According to r²SCAN, Cd substituting for Pd (site 2 of 3) in vysotskite (PdS) (P42/m) (1 in 16) has a substitutional energy of 0.04 eV. According to rMS-RPBEl, a neutral missing Au atom (next to 3 Al, 3 Au and 3 Ga) in Au$_{3}$GaAl$_{2}$ (No. 11) (supercell of 24 atoms) has a mean density of states in a window of roughly ±0.4 eV centred on E$_{F}$ of 0.286 states/eV per atom. At the PBEsol level, AgTlO$_{2}$ (No. 166) shows a mean density of states in a window of roughly ±0.4 eV centred on E$_{F}$ of 0.280 states/eV per atom, a G$_{H}$ of 19.35 GPa, an aggregate Young's modulus Y (VRH) of 54.62 GPa, a c$_{11}$ of 122.0 GPa, a c$_{12}$ of 69.39 GPa and a c$_{13}$ of 85.52 GPa. At the WC level, Ge substituting for Al in Y$_{3}$AlN (No. 221) (substituted fraction x = 1/7) (remark: doubtful: it includes the strain energy of another functional's geometry) shows a substitutional energy of -0.63 eV. At the HSE06 level, In substituting for Pb (site 2 of 4) in Pb$_{4}$Cd$_{2}$Se$_{3}$Te$_{3}$ (No. 8) (substituted fraction x = 1/12) (remark: doubtful: it includes the strain energy of another functional's geometry) shows a substitutional energy of 0.51 eV. At the PBEsol level, SrPtPoO$_{6}$ (No. 149) (remark: doubtful) shows a static dielectric constant ε$_{0}$ of 11.8. At the r²SCAN level, the (100) surface of PdAuAgIn (I-4m2) (4.2 Å film) shows a mean density of states in a window of roughly ±0.2 eV centred on E$_{F}$ of 0.343 states/eV per atom. At the PET-MAD-S 1.6+D3(BJ) (machine-learned potential) level, Ge substituting for In (next to 4 As) in In$_{2}$Ga$_{5}$P$_{2}$As$_{5}$ (No. 1) (substituted fraction x = 1/4) shows a substitutional energy of 0.77 eV. According to optB88-vdW, a neutral Y vacancy in Y3GaN (Pm-3m) (40-atom cell, from the pure elements) (remark: doubtful: it includes the strain energy of another functional's geometry) has a formation energy E$_{f}$ of 1.81 eV. At the PBEsol level, RuNi (P3m1) shows a V/N of 12.1 Å³ per atom. At the r²SCAN level, a Cs$_{2}$HgF$_{6}$(110) slab (No. 225) (9.6 Å thick) (remark: doubtful: the cells may be in different spin or electronic states, so their differences needn't come from the stated change) shows a mean density of states in a window of roughly ±0.2 eV centred on E$_{F}$ of 1.122 states/eV per atom. At the r²SCAN level, the (110) surface of Y4NbN5 (I4) (5.3 Å film) shows a γ$_{surf}$ of 1.84 J/m². According to SevenNet-0 (machine-learned potential), a Pt$_{6}$Cu$_{5}$As(001) slab (No. 71) (17.6 Å thick) has a γ$_{surf}$ of 1.75 J/m². At the B3LYP level, Na substituting for Mo in 2H-MoS$_{2}$ (substituted fraction x = 1/18) (remark: doubtful: the step to a band edge, which was taken from another method's bands, may not hold here) shows a theoretical highest occupied to lowest unoccupied eigenvalue gap of 0.000 eV. According to r²SCAN, a neutral Zr vacancy in ZrPd4Zn5 (P4/mmm) (40-atom cell) has an average nearest-neighbor outward relaxation at the defect site of -0.061 Å and a maximum host-atom displacement Δr$_{max}$ of 0.122 Å. According to MACE-MPA-0 (machine-learned potential), a Ba$_{2}$LaRhO$_{6}$(110) slab (No. 225) (12.0 Å thick) has a γ$_{surf}$ of 0.99 J/m². At the ωB97X level, Ti substituting for Zr in Hf$_{2}$Zr$_{2}$VS$_{10}$ (No. 12) (substituted fraction x = 1/4) shows a theoretical width of the largest electronic gap close to E$_{F}$ of 5.584 eV, a theoretical highest occupied to lowest unoccupied eigenvalue gap of 5.584 eV, a net spin magnetization integrated over the cell of 2 μ_B and a maximum site-projected spin moment of 1.083 μ_B. At the r²SCAN level, a MoIr$_{8}$(100) slab (No. 139) (16.3 Å thick) shows a work function φ of 4.79 eV. According to SCAN+rVV10, the (100) surface of UAsTe (P4/nmm) (4.1 Å film) (remark: doubtful: the cells may be in different spin or electronic states, so their differences needn't come from the stated change) has a work function φ of 5.11 eV. At the HSE06 level, a Nb$_{2}$CSi(11-20) slab (No. 194) (8.0 Å thick) shows a mean density of states in a window of roughly ±0.2 eV centred on E$_{F}$ of 0.346 states/eV per atom. At the sX-LDA level, RbNbI6 (R-3) (remark: doubtful) shows a m$_{e}$* of 0.82 m0. At the r²SCAN level, the (110) surface of WCrFeAl (F-43m) (6.2 Å film) shows a net magnetic moment μ of 0.92 μB per atom. According to MACE-MPA-0 (machine-learned potential), Sr2PtI (P21/m) has a K$_{0}$ of 27 GPa. According to r²SCAN, the (010) surface of HfCo6Ga5 (Cmmm) (6.1 Å film) (remark: doubtful) has a work function φ of 4.90 eV. According to r²SCAN, Zn substituting for As in Cu$_{3}$AsS$_{4}$ (No. 215) (substituted fraction x = 1/8) has a mean density of states in a window of roughly ±0.4 eV centred on E$_{F}$ of 0.409 states/eV per atom. According to r²SCAN, the (010) surface of FrRbO4 (C2/m) (6.4 Å film) has a work function φ of 3.87 eV. According to BEEF-vdW, Ni substituting for Co in AuCoO$_{2}$ (No. 194) (substituted fraction x = 1/8) has a net spin magnetization integrated over the cell of 0.997 μ_B and a maximum site-projected spin moment of 0.942 μ_B. According to r²SCAN, Cd substituting for Zn (site 3 of 3) in Zn$_{3}$PBrI$_{2}$ (No. 6) (substituted fraction x = 1/12) has a unit-cell edge length a of 6.912 Å, a unit-cell edge length b of 4.139 Å, a lattice parameter c of 7.137 Å, a mean distance between the dopant and its 2 nearest neighbours of 2.481 Å and a relative change in mean atomic volume of 2.137 %. According to PBEsol, a Ti$_{3}$Rh$_{4}$Au(10-10) slab (No. 166) (3.8 Å thick) has a theoretical bandgap energy of 0.00 eV. At the PET-OMat-S (machine-learned potential) level, Co$_{3}$CuAl$_{2}$ (No. 156) shows a lowest Γ-point phonon frequency excluding acoustic modes (imaginary reported as negative) of 68.70 cm⁻¹. According to r²SCAN, Ag$_{2}$Cu$_{7}$ (No. 162) has a mean density of states in a window of roughly ±0.4 eV centred on E$_{F}$ of 0.292 states/eV per atom. According to AM05, Ca substituting for Li in LiNbO3-type LiTaO$_{3}$ (substituted fraction x = 1/8) (remark: doubtful: it includes the strain energy of another functional's geometry) has a substitutional energy of -0.74 eV.